Simulation summary

Compound	Symmetry	Method	Remark	ΔH_mix relative to SiC (F-43m) and SiGe (F-43m) [meV per atom]
CGeSi2	P-4m2	PET-OMAD-S (machine-learned potential)	doubtful: the cell and its end members may not have kept one structure	370.7
C3GeSi4	P-43m	LDA	doubtful: it includes the strain energy of another functional's geometry	398.3